PET-OMat-S (machine-learned potential) predicts that a neutral Y interstitial in Y8CN3 (R-3m) (48-atom cell, from the pure elements) has a formation energy of 4.18 eV.

PBEsol predicts that a neutral Co-on-Ti antisite (site 1 of 2) in Ti2Ir2Co2GaAl (P-4m2) (32-atom cell, from the pure elements) has a formation energy of 2.25 eV.

rev-vdW-DF2 predicts that a neutral Pd vacancy in Pd3Te8 (R-3) (33-atom cell, Pd-rich) (remark: doubtful: it includes the strain energy of another functional's geometry) has a formation energy of 1.17 eV.

SevenNet-l3i5 (machine-learned potential) predicts that a neutral indium vacancy defect in trigonal SrInGeH (P3m1, trigonal) (pure-element reservoirs, 36-atom supercell) has a formation energy of 1.33 eV.